With transition-state theory on optB88-vdW//r2SCAN+rVV10, we obtain for the reaction Ru(EtCp)2 → Ru(EtCp)* + EtCp* (Ru(EtCp)2 = bis(ethylcyclopentadienyl)ruthenium) at a full inhibitor layer of 3-hexyne (bound by hexyne → C6H9* + ½ H2; 3.4 per nm²) on bare Co(0001) surface (1.47 nm² supercell, gas pressure 10 Pa) (remark: not checked against measurements; a surface atom is drawn up, over an unknown barrier; from a constrained structure, not a true saddle; with estimated vibrations) a log10 of the surface reaction rate constant relative to the adsorbed state, k in s⁻¹, T = 250 °C of -41.1.
Calculations on gaseous ZrMeF2⁻ (singlet, anion of: difluoro(methyl)zirconium) with B2GP-PLYP-D3(BJ)//ωB97X-D3(BJ) yield a ΔE_elec(triplet − singlet) of 0.50 eV.